Simulation summary

[HSE06-D3//r2SCAN+rVV10] H2S adsorbed on chlorinated α-Al2O3(0001), with 5.1 terminal Cl and 5.1 bridging OH per nm², coverage 0.73 per nm², intact (remark: not checked against measurements): adsorption energy E_ads (negative = exothermic) = -0.45 eV
[r2SCAN+rVV10//rev-vdW-DF2] CH4/t-MoSi2(112) (Si-terminated) (remark: the same calculation in rev-vdW-DF2 missed its lab check): E_ads (negative if bound) = -0.14 eV
[r2SCAN+rVV10] atomic Cl adsorbed on dried amorphous SiO2, with strained, exposed Si and 1.4 free OH per nm², adsorbate surface density 0.69 × 10¹⁸ m⁻² (remark: this method missed its lab check; one small patch, and a learned potential made the glass; the surface is metastable, as it has a lower form): adsorption energy E_ads (negative = exothermic) = -1.11 eV, binding energy relative to ½ Cl2 (negative = more stable than ½ Cl2) = 0.20 eV
[HSE06-D3//r2SCAN+rVV10] EtOH adsorbed on amorphous Si2N2O with 1.7 NH2, 3.4 OH and 3.4 NH per nm², coverage 0.85 × 10¹⁴ cm⁻², molecular state (remark: not checked against measurements; one small patch, and a learned potential made the glass; the surface is metastable, as it has a lower form): adsorption energy E_ads (negative = exothermic) = -0.93 eV